Computed values

La₁₀Ru₇Rh₃Si₁₀ [No. 115]; r2SCAN; ⟨γ⟩_Wulff: 0.81 J m-2; percentage area of the main crystallographic form in the equilibrium habit: 60 %; particle flatness (Wulff model): 2.96; crystal elongation from the Wulff construction: 1; sphericity of the Wulff shape: 0.74; formation energy ΔE_f for a 5 nm crystallite: -0.728 eV atom⁻¹